bare Cu(100) surface, ordered monolayer of the sulfonic acid C12H26O3S (R-SO3H → RSO3* + ½ H2, R = dodecyl)
functional: optB88-vdW on rev-vdW-DF2 geometries
remark: this kind of calculation missed its lab check
packing density with the lowest energy per molecule among 3.94, 4.51 and 5.26: 4.51 molecules/nm²